DFT results

Q: What does CCSD(T)//PBE0-D3(BJ) give for the gas-phase reaction VI4 + NH3 → VI3(NH2) + HI (remark: not checked against measurements; the program warned about an electronic state)?
A: The ΔH_rxn at 298 K is 31.6 kJ mol⁻¹.

Task: estimate the ωB97M-V//PBE0-D3(BJ) in PySCF result for the gas-phase reaction Al(CH3CH(CH2)CH3)Br2 → Al(CH3CHCH2)Br2 + CH3 (remark: not checked against measurements).
Answer: Δ_rH(298 K) 331.2 kJ mol⁻¹

Q: What does RPBE//PBE0-D3(BJ) give for the gas-phase reaction Al(CH3)F2 → Al(CH3)F + F (remark: not checked against measurements)?
A: The Δ_rH(298 K) is 624.4 kJ mol⁻¹.

Q: What does PW6B95-D3(BJ)//ωB97X-D3(BJ) give for the gas-phase reaction HCl + cyclo[OSiH2OSiH2] → HOSiH2OSiH2Cl (second reactant: a molecular model of a siloxane ring of two Si; surface modeled: silica) (remark: not checked against measurements)?
A: The Δ_rH(298 K) is -115.1 kJ mol⁻¹.

Task: estimate the ωB97M-V//ωB97X-D3(BJ) result for the gas-phase reaction SiCl(CH3)3 + Si(O)(OSiH3)2 → Si(CH3)3(OSiCl(OSiH3)2) (second reactant: a molecular model of a silanone, which is an Si=O; surface modeled: silica) (remark: not checked against measurements).
Answer: Δ_rH(298 K) -305.7 kJ mol⁻¹, reaction Gibbs energy Δ_rG at 100 °C and 1 bar -241.5 kJ mol⁻¹, reaction Gibbs energy Δ_rG at 200 °C and 1 bar -223.2 kJ mol⁻¹, reaction Gibbs energy Δ_rG at 300 °C and 1 bar -204.8 kJ mol⁻¹ and reaction Gibbs energy Δ_rG at 400 °C and 1 bar -186.5 kJ mol⁻¹

Q: What does ωB97M(2)//PBE0-D3(BJ) give for the gas-phase reaction SiH(NMe2)3 → Si(NMe2)2 + HNMe2 (remark: not checked against measurements)?
A: The ΔH_rxn at 298 K is 194.7 kJ mol⁻¹.

Q: What does PBE0-D3(BJ) give for the gas-phase reaction SiCl3N(CH3)2 → SiCl3NCH3 + CH3?
A: The Δ_rH(298 K) is 355.2 kJ mol⁻¹ and the reaction entropy change, ΔS_r, at 298 K and 1 bar is 184 J/(mol K).

Task: estimate the PBE0-D3(BJ)//ωB97X-D3(BJ) result for the gas-phase reaction SiCl3(CH2CH2CH3) + Si(OOH)(OSiH3)3 → Si(OSiH3)3(OOSiCl2(CH2CH2CH3)) + HCl (second reactant: a molecular model of a hydroperoxide; surface modeled: silica) (remark: not checked against measurements).
Answer: Δ_rH(298 K) -8.4 kJ mol⁻¹